Simulation summary

Compound	Symmetry	Method	Frequency of the lowest Γ-point optical mode (negative values denote imaginary frequencies) [1/cm]
antiperovskite OSnSr$_3$	-	DFT-PBEsol	85.50
Lu4Ir2AgAuC2	I4/mmm	DFT-PBEsol	-34.21
BCT-OZn	-	DFT-r2SCAN	49.13
BaK$_2$S$_2$	#139	BEEF-vdW	-55.64